Crystal; Case; Method; Remark; Calculated electronic band gap of the thin slab prior to the step, with surface states included [eV]; E_HOMO (slab, before reaction, vs. vacuum) [eV]; Lowest unoccupied orbital energy of the initial slab on the absolute vacuum scale [eV]; Calculated band gap of the thin slab at the transition state, including surface states [eV]; Calculated thin-slab band gap including surface states with the products adsorbed [eV]
a-SiO2 with F at an areal density of 4.1 × 10¹⁴ cm⁻²; etch step (*O)3SiF + CF4(g) → (*O)2SiF2 + *OCF3 (CF4 breaking the Si-O back bond), at the Si atom initially bonded to one F (1.56 Å) and three O (1.61, 1.62, 1.64 Å), 1.64 Å bond cleaved, 1.45 nm² surface cell; HSE06-D3(BJ)//r2SCAN+rVV10; "one edge is a state of the slab's back; one patch of a glass that a learned potential made; one site of one small amorphous model; the surface is metastable, as it has a lower form"; 7.63; -9.82; -2.19; 3.46; 7.74